Simulation summary

At the r2SCAN level, Fe substituting for Ga (4-fold site) in Al4Ga2N3P3 in Cm, #8 (1 in 4) shows a substitutional energy of 1.3 eV. At the PET-OMat-S (machine-learned potential) level, Te substituting for P in In3GaPSb3 in R3m (1 in 4) shows a substitutional energy of -0.4 eV. At the PET-OMAD-S (machine-learned potential) level, K substituting for Na in Hf2NaN3 in P-3m1, #164 (1 in 4) shows a substitutional energy of 0.6 eV. According to r2SCAN, Mo substituting for Fe in FeLa2LiO6 in R-3, #148 (1 in 4) (remark: not the ground state; doubtful) has a substitutional energy of -3.1 eV. According to PET-OMAD-S (machine-learned potential), Sb substituting for Si (3-fold site) in GeSi2C3 in Cm, #8 (1 in 12) has a substitutional energy of 2.8 eV. According to PBEsol, Ag substituting for Sn in chalcopyrite SnCdAs2 (1 in 8) has a substitutional energy of 1.9 eV. At the HSE06 level, vanadium substituting for Ta (site 2 of 3) in MoTa6 in I4/mmm, #139 (1 in 30) shows a substitutional energy of 0.1 eV. At the OFR2 level, Y substituting for Ti in L21 AlCo2Ti (1 in 8) (remark: doubtful: it includes the strain energy of another functional's geometry) shows a substitutional energy of 1.9 eV. According to LDA, Sn substituting for Sb in GaAl2P2Sb in Imm2 (1 in 5) (remark: doubtful: it includes the strain energy of another functional's geometry) has a substitutional energy of 1.0 eV. According to MACE-MPA-0 (machine-learned potential), La substituting for Sr in SrO2 in Cmcm, #63 (1 in 12) (remark: doubtful: it relaxed to a cell whose proportions differ from the given one's by over 8%) has a substitutional energy of -1.7 eV. At the PBEsol level, Y substituting for Pb in rock-salt PbSe in Fm-3m (1 in 16) (remark: doubtful) shows a substitutional energy of -2.8 eV. At the r2SCAN level, Ir substituting for Ni in Ni3Si in Pm-3m (1 in 24) shows a substitutional energy of 0.4 eV. At the r2SCAN+SOC level, Au substituting for Ag in In2Cu2AgNi in P3m1, #156 (1 in 6) shows a substitutional energy of -0.4 eV. At the HSE06 level, Ta substituting for Mo in Mo3Ni in Pm-3n (1 in 24) (remark: doubtful: it includes the strain energy of another functional's geometry) shows a substitutional energy of -0.3 eV. At the MS1 level, Tl substituting for Al in UNi4Al in F-43m (1 in 4) shows a substitutional energy of 1.6 eV. According to r2SCAN+rVV10, I substituting for S in 2H-NbS2 in P6_3/mmc, #194 (1 in 16) has a substitutional energy of 0.0 eV.